First-principles data

Im-3m Fe(110) on P4/nmm ZrSiS(001) / r²SCAN+rVV10 / work of separation W_sep 2.10 J m-2 / closest atomic contact across the interface 2.21 angstrom / contact potential 0.31 eV
fcc Pd(110)/cubic SiGe(110) contact / r²SCAN+rVV10 with HSE06 band edges (remark: this method failed a lab check: a barrier's change between two metals on one substrate) / Schottky barrier to the conduction band 0.78 eV / Schottky barrier to the valence band 0.23 eV
rhombohedral InSe(0001)/orthorhombic CrSBr(001) junction / r²SCAN+rVV10 / work of separation W_sep 0.20 J m-2 / closest atomic contact across the interface 3.64 angstrom / interface dipole -0.03 eV
L12 NbRh₃(110)/trigonal Si₃N₄(101̄0) junction / r²SCAN+rVV10 / closest atomic contact across the interface 2.12 angstrom / interface dipole -1.52 eV